Calculated properties

Crystal & Case & Method & Remark & Result \\
\hline
bimolecular surface reaction of RhCl(PF3)2 and BH2 adsorbates to Rh(PF3)2 and BH2Cl adsorbates on the (100) face of rhodium & - & harmonic transition-state theory on RPBE//rev-vdW-DF2 & a bond is so stretched that an adsorbate may be little more than its pieces; only an estimate, as no saddle converged; further bonds break past the saddle & log10 k$_{fwd}$ (s⁻¹ per site, unit coverages) at 200 °C -0.1; log10 k$_{fwd}$ (s⁻¹ per site, unit coverages) at 300 °C 2.1; log10 k$_{fwd}$ (s⁻¹ per site, unit coverages) at 400 °C 3.7 \\
reaction Mo((CH3)3CN)2* → Mo(CH3C(CH2)(CH3)N)((CH3)3CN)* + H* on Si-terminated Mo5Si3(110) & - & harmonic transition-state theory on optB88-vdW//rev-vdW-DF2 & the same calculation in rev-vdW-DF2 missed its lab check on barriers & log10 k$_{fwd}$ (s⁻¹) at 200 °C -2.3; log10 k$_{fwd}$ (s⁻¹) at 300 °C 0.4; log10 k$_{fwd}$ (s⁻¹) at 400 °C 2.3; log10 of the reverse rate constant in s⁻¹ at 300 °C, per site at unit coverages -4.3 \\
H-elimination step Mo((CH$_{3}$)$_{3}$CN)2(N(CH$_{3}$)$_{2}$)2* → Mo((CH$_{3}$)$_{3}$CN)2(CH$_{3}$NCH$_{2}$)(N(CH$_{3}$)$_{2}$)* + H* on an Mo(110) surface carrying 14.3 Al atoms nm⁻² & periodic surface cell of 1.75 square nanometres & harmonic transition-state theory on r2SCAN+rVV10//rev-vdW-DF2 & the same calculation in rev-vdW-DF2 missed its lab check on clean surfaces' barriers; may be too fast, as any rise to the separated fragments isn't counted & log10 k$_{fwd}$ (s⁻¹) at 200 °C 3.3; log10 k$_{fwd}$ (s⁻¹) at 300 °C 5.0; log10 k$_{fwd}$ (s⁻¹) at 400 °C 6.3; log10 of the reactive sticking coefficient at 300 °C 0.0 \\
surface step Cu(CH$_{3}$NC(CH$_{3}$)NCH$_{2}$)* → Cu* + CH$_{3}$NC(CH$_{3}$)NCH$_{2}$* on the Al/Cu-terminated η2-CuAl(001) surface (axes b < c < a) & - & harmonic transition-state theory on r2SCAN+rVV10//rev-vdW-DF2 & the same calculation in rev-vdW-DF2 missed its lab check on barriers & log10 k$_{fwd}$ (s⁻¹) at 200 °C 3.2; log10 k$_{fwd}$ (s⁻¹) at 300 °C 4.9; log10 k$_{fwd}$ (s⁻¹) at 400 °C 6.1; log10 of the reverse rate constant in s⁻¹ at 300 °C, per site at unit coverages 5.4 \\